First-principles data

Task: estimate the r2SCAN ΔSCF on r2SCAN+rVV10 geometries result for a Si atom (in Cl3Si; bonded to 3 Cl, and to Si of the surface) of the adsorbed product of the step Si-H* + SiCl4 → Si-SiCl3* + HCl on Si(100)-(2×1):H with H–Si–Si–H dimers (coverage 0.85 × 10¹⁴ cm⁻²) (remark: its lab check passed, but had no case like this; the product may have lower forms).
Answer: core-level Si 2p3/2 binding energy (from the vacuum level of the adsorbate-free surface, calibrated to one measured line) 107.01 eV, core-level Si 2p3/2 binding-energy shift (relative to the substrate's own line) 3.16 eV, initial-state part of the Si 2p3/2 shift (relative to the substrate's own line) 2.21 eV and final-state (screening) part of the Si 2p3/2 shift (relative to the substrate's own line) 0.95 eV

Q: What does HSE06 ΔSCF on r2SCAN+rVV10 geometries give for a Si atom (in Cl4Si2; bonded to Cl and Si, and to O of the surface) of the adsorbed product of the step O-Si(SiCl3)Cl2* + H → O-Si(SiCl3)Cl* + HCl (earlier: Si2Cl6 binds at O-H and loses Cl as HCl; SiCl3 = trichlorosilyl) on (101) face of alpha-cristobalite SiO$_2$ carrying 4.9 hydroxyls per square nanometre as single silanols (coverage 0.61 × 10¹⁴ cm⁻²) (remark: its lab check passed, but had no case like this; the product may have lower forms)?
A: The core-level Si 2p3/2 binding energy (from the vacuum level of the adsorbate-free surface, calibrated to one measured line) is 107.87 eV and the core-level Si 2p3/2 binding-energy shift (relative to the substrate's own line) is -0.82 eV.